Formula & Space group & System & Method & Remark & Result \\
\hline
CO adsorbed on bare amorphous InGaZnO4 & - & coverage 0.86 per nm², intact & RPBE-D3//r2SCAN+rVV10 & not checked against measurements; one small patch, and a learned potential made the glass; a bond of the surface opens & adsorption energy (negative if bound) -0.90 eV \\
Ti(CH$_3$)Cl$_2$* → TiCl$_2$* + CH$_3$* on the Si-terminated C49-TiSi$_2$(021) surface (a < c < b) & - & - & harmonic transition-state theory on r2SCAN+rVV10//rev-vdW-DF2 & the same calculation in rev-vdW-DF2 missed its lab check on barriers & log10 of the backward rate constant in s⁻¹ (300 °C, per site at unit coverages) 3.9 \\
a (110) superlattice of rutile TiO2 and HfO2 & - & 3 and 1 cation planes in turn, stress-free, space group Pm, the ideal rutile cell's axes a ≤ b & PBEsol & not checked against measurements; the rutile cell can't hold a distortion that may lower it; undoped rutile TiO2 comes out much too soft & mean polar displacement of Ti along a 0.038 Å; mean polar displacement of Ti along b 0.038 Å; mean polar displacement of Ti along c 0.019 Å \\
reaction Ru(C6H6)(chd)* → Ru(chd)* + C6H6* on Ru(0001) precovered with 7.5 NH per nm² & - & 1.59 nm² cell, chd: 1,3-cyclohexadiene & harmonic transition-state theory on optB88-vdW//rev-vdW-DF2 & the same calculation in rev-vdW-DF2 missed its lab check on clean surfaces' barriers; the path may rise further; only an estimate, as no saddle converged; may be too fast, as any rise to the separated fragments isn't counted & log10 of the forward rate constant in s⁻¹ (200 °C) -2.0; log10 of the forward rate constant in s⁻¹ (300 °C) 0.5; log10 of the forward rate constant in s⁻¹ (400 °C) 2.3; log10 of the reaction probability per collision from the gas (300 °C, if the layer doesn't block it) -8.5 \\
Si & Fd-3m & in tension along [110], other stresses relaxed & RPBE & - & true tensile stress (at 15% tensile strain) 16.1 GPa; true tensile stress (at 17.5% tensile strain) 17.4 GPa; true tensile stress (at 20% tensile strain) 18.0 GPa; true tensile stress (at 22.5% tensile strain) 18.1 GPa; true tensile stress (at 25% tensile strain) 18.1 GPa; true tensile stress (at 27.5% tensile strain) 18.0 GPa \\
gas-phase reaction TeI2 + NH3 → TeI(NH2) + HI & - & - & r2SCAN-D4//PBE0-D3(BJ) & not checked against measurements & reaction enthalpy at 298 K 82.2 kJ/mol \\
vacant O site at the 180° domain wall lying in the (010) plane of the polar o-phase (Pca2₁) of Hf$_{0.5}$Zr$_{0.5}$O$_2$ & - & with the tetragonal pattern reversed and the polar layers in register, which is locally Pbca, cations ordered in planes that alternate along c, charge +2, defect at (0.25, 0.25, 0.25) of the non-polar parent's cell, 4-fold O site, one defect per 53 Å² of wall & HSE06 on r2SCAN+rVV10 geometries & not checked against measurements; uncorrected for its images' field, which can attract the wall & binding energy to the wall (positive if they attract) 0.002 eV; size of its energy difference between the two domains 0.047 eV \\
t-phase ZrO$_2$ (P42/nmc) with 3.12% Sr (cation-site basis) and 1.56% compensating O vacancies (O-site basis) & - & no applied stress, one SQS realization with cell contents Zr$_{31}$SrO$_{63}$ & HSE06 & not checked against measurements & theoretical band gap (counting any defect levels) 5.60 eV \\
α-cristobalite SiO$_2$(101) at a single-silanol coverage of 4.9 groups/nm² & - & etch step (*O)3GeF + H2O(g) → (*O)2GeF(OH) + *OH (H2O breaking the Ge-O back bond; Ge in place of the reacting Si atom), periodic slab with a lateral area of 1.63 nm² & HSE06-D3(BJ)//r2SCAN+rVV10 with a ωB97M-V cluster correction & not checked against measurements & adsorption energy before reaction (negative if bound) -0.67 eV; reaction energy (from the separated reactants to the product) 0.00 eV \\
first intermediate in the aqueous cleavage of the Si-O bond of Si(OSiH3)(OH)2-OSiH3 (a cluster model of SiO2) by H3PO4 with H3O⁺ & - & 3 further explicit waters, etchant at 1 mol/L, its parts already together, associative path; at this point: adduct & B3LYP-D4/C-PCM & - & Si-O distance (bond to the leaving group) 1.676 Å \\
H$_2$O$_2$(ads) on TiN(111) with NH termination, one NH on every next nitrogen lattice site & - & coverage 1.08 per nm², reacted: split into O (on Ti) and OH2 (unbound), 1 O-O and 1 O-H bonds opened and 1 O-H bond formed & rev-vdW-DF2 & not checked against measurements; an idealized termination; other products may be lower & reactive adsorption energy from the gas (negative if exothermic) -3.72 eV \\
free-standing (010) slab of polar orthorhombic (Pca21) Hf$_{0.5}$Zr$_{0.5}$O$_2$ with 6 cation layers & - & polar along c, Hf and Zr ordered in alternate layers, after adsorption of 1 NH$_3$ on each face of the 27 Å² cell & r2SCAN+rVV10 & not checked against measurements & polar displacement in the film's middle as a share of the bulk's (along the bulk's direction) 110 %; polar displacement of the cations relative to the anions in the film's middle (in-plane magnitude) 0.317 Å; polar displacement of the cations relative to the anions in the film's middle (out-of-plane magnitude) 0.000 Å \\
clean silicon (001) 2×1 surface under an equibiaxial in-plane strain of −1.5% & - & reaction Sn (second layer) + Si (top layer) → Sn (top layer) + Si (second layer) (direct exchange between the top two layers; the two bonded atoms swap places directly, with no adatom or vacancy to help), 2.29 nm² slab cell & RPBE//r2SCAN+rVV10 & not checked against measurements; a bare dimer is flat rather than buckled in some state; a spin crossing wasn't calculated; a structure isn't fully relaxed; its electronic state is in doubt & activation barrier 0.69 eV; reverse barrier (from an intermediate) 1.23 eV; overall barrier (largest rise from any state to a later one) 0.95 eV \\
breaking of the Si–O bond in the SiO$_2$ model compound Si(OSiH$_3$)F$_2$-OSiH$_3$ by HF combined with ethanoic acid under aqueous conditions & - & associative route in 1 M pre-associated etchant with 3 extra explicit solvent waters & r2SCAN-D4/SMD//B3LYP-D4 & this method missed its lab check & Gibbs energy of the reactant complex relative to the separated reactants (25 °C) 25.3 kJ/mol; Gibbs energy of the first transition state relative to the separated reactants (Si-F forms, 25 °C) 31.7 kJ/mol; Gibbs energy of the intermediate relative to the separated reactants (adduct, 25 °C) 6.2 kJ/mol; Gibbs energy of the product complex relative to the separated reactants (25 °C) 30.7 kJ/mol \\
hexagonal La2O3 & P-3m1 & Re on La's site & r2SCAN with HSE06 band edges & spin-orbit coupling matters here, and is left out; less sure for a partly filled d or f shell; r2SCAN misplaces the host's 4f levels; an unsure finite-size correction; the host's gap may be too narrow & transition level above valence band (-2/-4) 4.71 eV; transition level below conduction band (-2/-4) 0.58 eV \\
isolated neutral B–Ga atom pair & - & lowest-lying state found, measured from the free-atom dissociation limit & scalar-relativistic r2SCAN & not checked against measurements & interaction energy (0.35 Å apart) 885.1 eV; interaction energy (0.4 Å apart) 641.1 eV; interaction energy (0.45 Å apart) 469.2 eV; interaction energy (0.5 Å apart) 343.9 eV; interaction energy (0.6 Å apart) 188.0 eV; interaction energy (0.7 Å apart) 109.0 eV \\
atomic H adsorbed on fluorinated bixbyite In2O3(111), with 10.1 F per nm² & - & adsorbate surface density 0.56 × 10¹⁸ m⁻² & r2SCAN+rVV10 & a self-trapped state could be lower; the gap nearly closes, so it's sensitive to the cell and method; one of several forms of this termination & net Bader charge on the adsorbate 0.64 e; vacuum level shift on adsorption -0.49 eV; magnitude of the adsorbate's Hirshfeld spin moment 0.00 μB \\
a-InGaZnO (In:Ga:Zn = 5:1:3) & - & In atom (bonded to 5 O; 2.66 Å from the defect) at an O vacancy holding one H (charge +1; as H on metal; the missing O was bonded to 3 In and 1 Zn; nearest metals In at 2.0 Å, In at 2.2 Å, Zn at 2.2 Å, In at 2.7 Å and In at 3.5 Å) & LAK on r2SCAN geometries & such values missed their lab check, which had only other elements; a learned potential made the glass & quadrupole coupling C_Q of ¹¹⁵In -45 MHz \\
an isolated pair of neutral Sb and Hg atoms & - & lowest electronic state found, relative to the separate atoms & scalar-relativistic r2SCAN & not checked against measurements & interaction energy (0.4 Å apart) 8794.9 eV; interaction energy (0.45 Å apart) 6150.1 eV; interaction energy (0.5 Å apart) 4456.2 eV; interaction energy (0.6 Å apart) 2506.9 eV; interaction energy (0.7 Å apart) 1453.9 eV; interaction energy (0.8 Å apart) 870.6 eV \\
AlN (10$\bar{1}$0) face with all top aluminum sites singly occupied by NH$_2$ and all top nitrogen sites singly occupied by hydrogen & - & Al atom (in C4H10AlO; bonded to O and C, and to 2 N of the surface) of the adsorbed product of the step N-H* + AlMe2(OiPr) → N-AlMe(OiPr)* + CH4, adsorbed at a surface density of 1.08 × 10¹⁴ per cm² & HSE06 ΔSCF on r2SCAN+rVV10 geometries & its lab check passed, but had no case like this; its calibration, in a metal, may not carry over; the product may have lower forms & core-level Al 2p3/2 binding energy (from the vacuum level of the adsorbate-free surface, calibrated to one measured line) 77.53 eV \\
reaction Al(CH$_3$)$_3$* + RhCl(CO)$_2$* → Al(CH$_3$)$_3$Cl* + Rh(CO)$_2$* on the Al/Rh-terminated RhAl(110) surface & - & - & RPBE//rev-vdW-DF2 & - & activation barrier from the separately adsorbed reactants 0.40 eV \\
wurtzite AlN doped with 8.33% B on the cation sites & - & (0001) thin film, in-plane biaxial strain +2%, one Al$_{44}$B$_4$N$_{48}$ quasirandom supercell, homogeneous ferroelectric switching along the path through the planar h-BN-like configuration & LDA & the same calculation in r2SCAN+rVV10 missed its lab check; real films switch at far lower fields & intrinsic coercive field from the path's steepest slope (forward) 27.4 MV/cm; intrinsic coercive field from the path's steepest slope (backward) 27.5 MV/cm \\
aniline adsorbed on clean Ir(111) & - & molecular adsorbate, areal density 0.98 nm⁻² & rev-vdW-DF2 & - & shortest bond from adsorbate C to surface Ir 2.16 Å \\
F-43m GaAs containing 8.1×10²⁰ cm⁻³ of Be_Ga defects (3.7% of Ga sites) & - & neutral dopants in a periodic supercell, undoped r2SCAN lattice parameters, without SOC & TASK on r2SCAN geometries & not checked against measurements & shift of the valence band edge on doping (aligned at the host's cores) 0.060 eV; spectral weight kept by the valence band edge 99 %; share of the valence band edge on Be 0.6 %; shift of the conduction band edge on doping (aligned at the host's cores) 0.083 eV; spectral weight kept by the conduction band edge 96 %; share of the conduction band edge on Be 0.3 % \\
gas-phase reaction Al(iPr-amd)I2 → AlHI2 + CH3CH(CH3)NC(CH3)NC(CH3)CH3 & - & iPr-amd: N,N'-diisopropylacetamidinate & ωB97M(2)//PBE0-D3(BJ) & not checked against measurements & reaction enthalpy at 298 K 315.1 kJ/mol \\
4-layer stack of H-MoTe2 in AbA BcB AbA BcB stacking & - & stacking listed bottom to top, anions in uppercase, under an out-of-plane electric field D/ε0, positive pointing up, fixed atomic positions, step = top minus bottom vacuum potential, excluding the drop of the applied field itself & rev-vdW-DF2 & not checked against measurements & electrostatic potential step at -2 V/nm -5177.7 mV; electrostatic potential step at -1 V/nm -2617.6 mV; electrostatic potential step at -0.4 V/nm -1082.0 mV; electrostatic potential step at 0 V/nm -58.2 mV; electrostatic potential step at 0.4 V/nm 965.9 mV; electrostatic potential step at 1 V/nm 2501.6 mV \\
GaAs (F-43m) with S on 1.56% of the As sites (3.4×10²⁰ cm⁻³) & - & periodic array of neutral dopants, at the undoped r2SCAN lattice, no spin-orbit coupling & r²SCAN & not checked against measurements & energy of the conduction valley at L relative to the band edge (undoped host) 0.410 eV; change on doping in the energy of the conduction valley at L relative to the band edge 0.053 eV \\
reaction Ti(N(CH3)2)2Cl2* + H* → Ti(N(CH3)2)2Cl* + HCl* on Al-terminated γ-TiAl(110) & - & - & RPBE//rev-vdW-DF2 & this method puts whole depositions too far uphill & reaction energy (each species adsorbed separately) 1.41 eV \\
CO$_2$ adsorbed on the Mo(110) surface precovered with 10.7 × 10^14 CO/cm² & - & simulation cell of 1.12 nm² in the surface plane & r2SCAN+rVV10//rev-vdW-DF2 & the same calculation in rev-vdW-DF2 missed its lab check on clean surfaces; it binds differently on the clean surface & change in adsorption energy from the clean surface (positive if weaker) 1.61 eV \\
antipolar Pbca phase of HfO$_2$ with 6.25% of the cations replaced by La, another 6.25% by Y and 3.12% of the O atoms removed for charge compensation & - & no applied stress, one SQS realization with cell contents Hf$_{28}$La$_2$Y$_2$O$_{62}$ & PBEsol & not checked against measurements & energy relative to the polar Pca21 phase -2.9 meV per formula unit \\
isolated neutral Ru–Te atom pair & - & lowest-lying state found, measured from the free-atom dissociation limit & scalar-relativistic LDA & not checked against measurements & interaction energy (0.8 Å apart) 630.5 eV; interaction energy (0.9 Å apart) 396.3 eV; interaction energy (1 Å apart) 255.4 eV; interaction energy (1.1 Å apart) 165.8 eV; interaction energy (1.2 Å apart) 106.6 eV; interaction energy (1.3 Å apart) 68.15 eV \\
the gas-phase dissociative electron attachment e⁻ + SnH2Ph → SnHPh + H⁻ & - & - & ωB97M-V//ωB97X-D3(BJ) & not checked against measurements & thermochemical threshold energy at 0 K 1.16 eV \\